Computed values

Q: What does r2SCAN+rVV10 give for Ti3Mn3IrRh2Sn3 (Imm2)?
A: The mixing enthalpy with respect to F4̄3m TiMnRhSn and F4̄3m TiMnIrSn is -0.372 meV/atom.